First-principles data

(10-11) γ-Ni31Si12 surface, terminated by half a layer of Ni, with Ni beneath and, on the other side, terminated by half a layer of Ni, with NiSi beneath by DFT (r2SCAN) -> mean surface energy 2.29 J/m², mean tensile surface stress averaged over directions 2.4 N/m
(1 0 0) Nb3Au surface (space group Pm-3n), Nb-terminated, with Nb2Au beneath and, on the other side, Nb2Au-terminated, with Nb beneath by DFT (r2SCAN) -> mean surface energy 2.34 J/m², mean tensile surface stress averaged over directions 2.7 N/m
(0 0 1) ordered AgIn0.5Ga0.5Te2 surface (space group I-4), terminated by half a layer of Te, with AgGa beneath and, on the other side, terminated by half a layer of Te, with AgIn beneath by r2SCAN+rVV10 -> mean surface energy 0.58 J/m², mean tensile surface stress averaged over directions 0.7 N/m
In3BiTe (space group P21/m), (100) surface, ending in half a plane of In over In and Bi and, on the other side, ending in half a plane of In over Te by r2SCAN+rVV10 -> mean surface energy 0.41 J/m², mean tensile surface stress averaged over directions 0.2 N/m